With r2SCAN+rVV10 on rescaled r2SCAN geometries, we obtain for the V_Al–H complex in RhAl (space group Pm3̄m, No. 221) (2 Rh and 1 Al around the H atom, energy to form the vacancy counted, H₂ gas as the H source, removed Al placed in a pure Al reservoir) (remark: not checked against measurements) an E_sol (no ZPE) of 2.52 eV and a dissolution energy with r2SCAN zero-point correction of 2.56 eV.

Calculations on interstitial Bi in amorphous SiO₂ (defect charge +2, EF at mid-gap, mean over cells (lowest-energy site in each)) with r2SCAN+rVV10 on r2SCAN geometries (remark: not checked against measurements; a learned potential made the glass) yield a formation energy in the Bi-rich limit (bulk Bi reference) of 3.93 eV and an E_sol (ref. free Bi atom) of 1.38 eV.

With DFT (r2SCAN), we obtain for B trapped at a vacancy of Si in TiSi2 (space group Fddd) (B next to 3 Si and 3 Ti, including the vacancy's formation, B taken from B2H6 with release of H2, removed Si referred to the pure element) (remark: not checked against measurements) an E_sol (no ZPE) of 1.92 eV and a ZPE-corrected solution energy of 1.56 eV.

With DD-PBE0 on r2SCAN geometries, we obtain for an extra Ga atom in amorphous AlN (charge +3, Fermi level at mid-gap, mean over cells' lowest sites) (remark: not checked against measurements; a learned potential made the glass) an E_sol (ref. free Ga atom) of -1.09 eV.